| crystal | case | theory | remark | log10 of the uptake rate ratio of Mo(110) to TiO2 at 250 °C | log10 of the uptake rate ratio of Mo(110) to TiO2 at 400 °C | log10 of the uptake rate ratio of Mo(110) to TiO2 at 550 °C |
|---|---|---|---|---|---|---|
| Mo(110) (clean) vs. a-TiO2 (4.1 OH nm⁻²) | initial uptake of MoO2Cl2 after the inhibitor (dimethylamino)trimethylsilane (100 Pa; a layer with a one-molecule gap in each cell wherever it stays), precursor supplied at 10 Pa | transition-state theory on rev-vdW-DF2//r²SCAN+rVV10 (no better than guessing on published processes) | this method missed its lab check on sticking probabilities; first steps on ideal surfaces, not a film's selectivity; one patch of a glass that a learned potential made; this approach missed its lab check on selectivity; uptake on Mo(110) may be too high; uptake on TiO2 may be too low | 5.7 | 5.7 | 5.6 |